optB86b-vdW on r2SCAN geometries gives Li migration by the vacancy mechanism in Ti2AlN (P63/mmc) (on Al's site, paired with a vacancy of Al) (remark: not checked against measurements) an impurity–vacancy binding energy (positive if attractive) of -0.07 eV.